Calculated properties

1. Mg$_{17}$OsS$_{18}$ (P4/mmm): hybrid DFT (HSE06) calculated band gap with spin-orbit coupling 0.99 eV
2. Al$_{31}$Bi$_2$Sb$_{15}$As$_{16}$ (P1): HSEsol calculated band gap with spin-orbit coupling 0.73 eV
3. PbCd$_7$Cl$_{12}$F$_6$ (P312): HSE06+D3 calculated band gap with spin-orbit coupling 3.16 eV, density 4.59 g/cm³, energy above competing phases 32 meV/atom
4. CuAs$_{11}$S$_{12}$Br$_{12}$ (P1): HSE06+D3 calculated band gap with spin-orbit coupling 0.94 eV, density 4.24 g/cm³, energy above competing phases 57 meV/atom
5. Cs$_4$La$_3$YSe$_8$ (R$\bar{3}$m): hybrid DFT (HSE06) calculated band gap with spin-orbit coupling 2.69 eV
6. Ba$_6$Ge$_{14}$Si$_9$TeO$_{54}$ (P3): hybrid DFT (HSE06) calculated band gap with spin-orbit coupling 3.54 eV
7. Ba$_6$PbGe$_{14}$Si$_9$O$_{54}$ (Pm): hybrid DFT (HSE06) calculated band gap with spin-orbit coupling 4.20 eV
8. Zn$_{10}$PdO$_{12}$ (C2/m): hybrid DFT (HSE06) calculated band gap with spin-orbit coupling 2.97 eV, density 6.73 g/cm³, energy above competing phases 117 meV/atom
9. Ag$_{20}$Ge$_{10}$OS$_{20}$ (P$\bar{1}$): hybrid DFT (HSE06) calculated band gap with spin-orbit coupling 1.42 eV, density 5.09 g/cm³, energy above competing phases 14 meV/atom
10. TlAgZn14S16 (Cm): r2SCANh calculated band gap with spin-orbit coupling 1.64 eV, density 4.46 g/cm³, energy above competing phases 20 meV/atom
11. Ag$_{16}$Hg$_7$PdGe$_8$S$_{32}$ (P1): r2SCANh calculated band gap with spin-orbit coupling 1.09 eV, energy above competing phases 17 meV/atom
12. Rb$_4$SrGd$_2$ThO$_8$ (C2/m): hybrid DFT (HSE06) calculated band gap with spin-orbit coupling 4.73 eV
13. Ag$_7$Cu$_8$Al$_{16}$S$_{32}$Br (Cmm2): DFT (r2SCAN) calculated band gap with spin-orbit coupling 1.71 eV
14. Ba7Ca(O2)8 (I4/mmm): hybrid DFT (HSE06) calculated band gap with spin-orbit coupling 3.83 eV
15. K$_7$LaIrTa$_7$O$_{24}$ (F222): DFT (r2SCAN) calculated band gap with spin-orbit coupling 1.38 eV
16. Cu6Cd5PtAl6S18 (Cm): r2SCANh calculated band gap with spin-orbit coupling 0.85 eV, density 4.27 g/cm³, energy above competing phases 79 meV/atom